[optB88-vdW//rev-vdW-DF2] (CH3)2NNH2* → CH3N(CH2)NH2* + H* on Rh(111) at a MeCp precoverage of 1.9 nm⁻², in-plane cell area 1.57 nm² (remark: the same calculation in rev-vdW-DF2 missed its lab check on clean surfaces' barriers): activation energy (Ea) relative to the adsorbed reactant state = 0.82 eV
[r2SCAN+rVV10//rev-vdW-DF2] CCHCHCHCHC* → CCHCHCHCC* + H* on Ir(111) precovered with 3.9 N/nm², in-plane cell area 1.03 nm² (remark: the same calculation in rev-vdW-DF2 missed its lab check on clean surfaces' barriers; the layer rearranges into a higher form than its reference, and a lower one may exist): activation energy (Ea) relative to the adsorbed reactant state = 1.84 eV